formula & space group & method & effective electron mass in the a direction [m₀] & conduction-band effective mass along b [m₀] & c-axis electron effective mass [m₀] \\
\hline
BaMgS$_{2}$ & Cmcm & r²SCAN+rVV10 & 0.34 & 0.52 & 0.80 \\